DFT results

| compound | theory | remark | log10(k_d/s⁻¹) for desorption at 200 °C | log10(k_d/s⁻¹) for desorption at 300 °C | log10(k_d/s⁻¹) for desorption at 400 °C |
|---|---|---|---|---|---|
| MoOBr3/Mo(321) | detailed balance with unit sticking on r2SCAN+rVV10//rev-vdW-DF2 | the same calculation in rev-vdW-DF2 missed its lab check on binding energies; some starts fell apart, so it may be short-lived | -58.7 | -45.2 | -35.7 |
| SiCl2 on the Mo/Si-terminated (110) surface of tetragonal MoSi2 | detailed balance with unit sticking on optB88-vdW//rev-vdW-DF2 | the same calculation in rev-vdW-DF2 missed its lab check on binding energies | -7.3 | -3.2 | -0.3 |